- GeHRhY (P4/nmm), element: H: r2SCAN average hydrogen binding energy E$_b$ 0.73 eV atom⁻¹, volume change upon hydrogen uptake relative to the hydrogen-free structure 2.8 %, E$_{hull}$ of the fully H-depleted phase (that phase excluded from the hull) 68 meV per atom